Within PET-OMat-S (machine-learned potential), strontium substituting for tantalum (Sr_Ta) in L12 TaRh3 (1 in 8) is found to have a substitution energy of 3.24 eV.
Within MACE-MPA-0 (machine-learned potential), niobium substituting for hafnium (Nb_Hf) (site 5 of 5) in Hf5Se7Te3 in No. 156 (1 in 15) (remark: doubtful: it includes the strain energy of another functional's geometry) is found to have a substitution energy of 1.57 eV.
Zn substituting for Al in ScIn2AlN4 in P2/m (1 in 4) was studied in HSE06 (remark: doubtful: it includes the strain energy of another functional's geometry), where its substitution energy equals 3.78 eV.
Within optB88-vdW, Ag substituting for Cu in CaCu2Si in P63/mmc (1 in 16) (remark: doubtful: it includes the strain energy of another functional's geometry) is found to have a substitution energy of 0.40 eV.
O substituting for S in Zn4S2SeTe in P-4m2 (1 in 8) was studied in r²SCAN+D4, where its substitution energy equals -0.24 eV.
Zinc substituting for gallium (Zn_Ga) (site 4 of 5) in InGa5P4As2 in No. 8 (1 in 15) was studied in HSE06 (remark: doubtful: it includes the strain energy of another functional's geometry), where its substitution energy equals 1.13 eV.
Within rVV10, Nb substituting for Ta (site 2 of 2) in Ta2WMoO11 in R3m (1 in 4) is found to have a substitution energy of 0.72 eV.
Silver substituting for silicon (Ag_Si) (site 1 of 3) in Fe11Si5 in No. 221 (1 in 10) was studied in PBEsol, where its substitution energy equals 3.45 eV.